Ni$_{17}$Ca$_2$ [R-3m, no. 166] by PBE => PBE magnetocrystalline anisotropy field 2.3 T, PBE magnetic hardness parameter 1.67, PBE-calculated bound on the magnetic energy product BH 34 kJ/m³, net magnetisation μ0M calculated with the PBE functional 0.41 T
Mn4Ni4PtGa [R-3m] by PBE => PBE magnetocrystalline anisotropy field -2.9 T, PBE magnetic hardness parameter 0.00, PBE-calculated bound on the magnetic energy product BH 0 kJ/m³, net magnetisation μ0M calculated with the PBE functional 1.57 T
Co3Pt [I4/mmm] by PBE => PBE magnetocrystalline anisotropy field -2.0 T, PBE magnetic hardness parameter 0.00, PBE-calculated bound on the magnetic energy product BH 0 kJ/m³, net magnetisation μ0M calculated with the PBE functional 1.34 T
Fe2P-type FeMnP by PBE => PBE magnetocrystalline anisotropy field -0.1 T, PBE magnetic hardness parameter 0.00, PBE-calculated bound on the magnetic energy product BH 0 kJ/m³, net magnetisation μ0M calculated with the PBE functional 1.42 T